Computed values

compound & space group & case & method & remark & result \\
\hline
free-standing (110) film of 3 cation layers cut from zinc blende (F-43m) ZnO & - & hkl relative to a 4.5 Å × 4.5 Å × 4.5 Å cell, unpassivated & r²SCAN+rVV10 & not checked against measurements & E_surf (mean of both faces) 1.4 J/m2; formation energy E_f with respect to bulk wurtzite (P63mc) 848.2 meV per cation; energy of the crystal that it was cut from relative to the bulk wurtzite (P63mc) phase 17.1 meV per cation; absolute vacuum-level difference between the two surfaces 0.00 eV \\
SiCO glass without hydrogen (carbon content 9 at.%, represented by Si42C10O64) & - & reaction Si-O + HCl → Si-Cl + H-O of one molecule with one Si-O bond, attack on Si bonded to 3 O and 1 C, cleaving one 1.7 Å bond to O that bridges 2 Si at 125°, site chosen for low TS energy & r²SCAN+rVV10 & this method missed its lab check on reaction energies; the glass is a bond-switching model & reaction energy ΔE referenced to the isolated molecule and the bare glass, negative if favorable -1.00 eV \\
amorphous In-Ga-Zn-O (In:Ga:Zn = 5:1:3) & - & O atom (bonded to 3 In and 1 Zn; 3.24 Å from the defect) at an O vacancy holding one H (charge +1; as H on metal; the missing O was bonded to 3 In and 1 Zn; nearest metals Zn at 1.8 Å, In at 2.2 Å, In at 2.3 Å, In at 2.5 Å and In at 3.6 Å) & r2SCAN meta-GGA & such values missed their lab check; a learned potential made the glass & ¹⁷O quadrupole coupling constant (C_Q) -2.56 MHz; asymmetry ηQ of the quadrupole coupling tensor 0.57 \\
a free-standing (-111) film of 6 cation layers cut from monoclinic (P21/c) Hf0.5Zr0.5O2 & - & Hf and Zr in alternate planes, bare, doped with 1 Ge for Hf per 44 Å² cell, dopants in the middle layers & r²SCAN+rVV10 & not checked against measurements & average effective coordination number of Ge 5.6; mean germanium bond length ⟨d⟩ 1.924 Å; average Bader charge of Ge 2.50 e; mean per-bond change in bond vector at large distances from the dopants 0.05 Å \\
SO2 adsorbed at the bare (101) facet of anatase-phase TiO2 & - & 0.86 intact molecules per nm² & rev-vdW-DF2//r²SCAN+rVV10 & not checked against measurements & adsorbate binding energy Eb (more negative = stronger binding) -0.75 eV \\
thermal ALD of Al3Ti on Al-terminated Al3Ti(110) from TiCpCl3, then Al(CH3)3, then H2 & - & doses: 10 Pa for 2 s then 100 Pa for 10 s then 100 Pa for 10 s, with 5 s purges & a mean-field microkinetic model on optB88-vdW//rev-vdW-DF2 (worse than guessing on published processes) & this model missed its lab check; the model has no sink for the precursor's carbon, so any that stays limits growth; no growth of Al3Ti, with solid TiC favoured; that may be false, as this functional puts deposition too far uphill; not yet steady & net per-cycle Al growth at 200 °C -0.021 atoms/nm²; net per-cycle Ti growth at 200 °C 0.00 atoms/nm²; net per-cycle Al growth at 300 °C 0.013 atoms/nm²; net per-cycle Ti growth at 300 °C 0.00 atoms/nm² \\
formation of trigonal-bipyramidal [HfF3(OH)2]⁻(aq) from octahedral [HfF3(OH)2(H2O)]⁻(aq) (both singlets) & - & any H2O consumed or released counted as liquid water & LC-ωPBE-D3(BJ)/SMD//B3LYP-D4 with no outer waters & not checked against measurements & ΔG°(25 °C) 13.7 kJ mol⁻¹ \\
o-hafnium dioxide & Pca21 & carbon on the oxygen site next to hydrogen at an interstitial site (C_O–H_i), ground-state structure at each charge state q & r2SCAN meta-GGA & not checked against measurements & minimum principal component of the elastic dipole tensor, charge state -1, Fermi level at the valence band maximum (positive for expansion) 6.8 eV; intermediate principal value of the elastic dipole tensor (positive = expansive) for charge state -1, Fermi level at the VBM 10.2 eV; highest principal component of the elastic dipole tensor, P_max (charge state -1, Fermi level at the valence band maximum, positive for expansion of the host) 13.5 eV \\